Simulation summary

Task: estimate the r2SCAN ΔSCF on r2SCAN+rVV10 geometries result for a C atom (in C8H13Pt; bonded to H and 2 C, and to 2 W of the surface; one of 2 alike) of reacted Pt(MeCp)Me3 (split into C8H13Pt (on W) and CH3 (on W)) on adsorbate-free W (110) facet (θ = 0.88 nm⁻²) (remark: not checked against measurements; other products may be lower).
Answer: core-level C 1s binding-energy shift (relative to C bonded to H, 2 C and Pt in gaseous Pt(MeCp)Me3, 1.43, 1.43 and 2.33 Å from its heavy neighbours, after adding the adsorbate-free surface's work function) -0.75 eV, initial-state part of the C 1s shift (relative to C bonded to H, 2 C and Pt in gaseous Pt(MeCp)Me3, 1.43, 1.43 and 2.33 Å from its heavy neighbours, after adding the adsorbate-free surface's work function) 1.68 eV and final-state (screening) part of the C 1s shift (relative to C bonded to H, 2 C and Pt in gaseous Pt(MeCp)Me3, 1.43, 1.43 and 2.33 Å from its heavy neighbours, after adding the adsorbate-free surface's work function) -2.43 eV

Task: estimate the r2SCAN+rVV10 result for Zn and Zr co-doped wurtzite AlN (8.33% and 8.33% of cation sites, respectively) ((0001) growth plane, +3% biaxial strain, one quasi-random Al₄₀Zn₄Zr₄N₄₈ simulation cell, free of domain walls) (remark: not checked against measurements).
Answer: elastic constant C11 315 GPa, elastic constant C12 108 GPa, elastic constant C13 112 GPa, elastic constant C33 240 GPa and elastic constant C44 117 GPa